Simulation summary

PET-OMat-S (machine-learned potential) run on Sc2AlIn3N6 (space group P2/m) finished: bulk modulus = 175 GPa
GGA-PBE run on Fe3Co2Al (space group P4/mmm) finished: calculated band gap = 0.00 eV
rev-vdW-DF2 run on GeBi2Te4 (space group R-3m), 2D form, 1L nanosheet finished: ionization energy = 5.37 eV
r²SCAN run on ordered W0.5Mo0.5Al5 (space group P312) finished: density of states within about 0.4 eV of the Fermi level = 0.175 states/eV per atom
GGA-PBEsol run on 8H-SiC (space group P6_3mc), Al_{Si} defect (site 1 of 4), 12.5% Al doping (remark: doubtful) finished: net spin moment of the cell = 0.120 μB, largest spin moment on one atom = 0.051 μB
GGA-PBE run on MgZn2O3 (space group Cm), La_{Mg} defect, 1/6 substitution (remark: doubtful: it includes the strain energy of another functional's geometry) finished: substitution energy = -0.36 eV
GGA-PBEsol run on ordered In0.6Ga0.2Al0.2P (space group R3m), Pb_{In} defect (site 3 of 3), 16.7% Pb doping finished: lattice constant a = 4.039 Å, lattice constant c = 50.56 Å, mean distance from the doped site to its 4 nearest neighbours = 2.715 Å, change in volume per atom = 2.203 %
GGA-PBEsol run on 3C-Ag, (110) face, 10.0 Å thick film finished: surface energy = 1.19 J/m2; vs measured: Ag (Fm-3m): mean surface energy 1.14 J/m² (crystal-vapour)
GGA-PBEsol run on Fe4Co6MnPdNi4 (space group Fmmm) finished: density of states within about 0.4 eV of the Fermi level = 1.030 states/eV per atom, spin polarisation near the Fermi level = -26.45 %, largest spin moment on one atom = 2.893 μB, energy of mixing from Fe2Co3MnNi2 and Fe2Co3PdNi2 in the Pmmm structure = 7.438 meV/atom
GGA-PBE run on Ga2AlP2Sb, (11-20) film, about 8 Å thick (on the ordered crystal's own axes), with As for the outermost Sb finished: calculated band gap = 1.00 eV
HSE run on Ge5STe4 (space group Cm) finished: calculated smallest direct gap = 0.611 eV
HSE06@PBE run on YBiO4 (space group I4_1/amd), Lu_{Y} defect, 1/4 substitution finished: calculated gap between filled and empty levels = 2.499 eV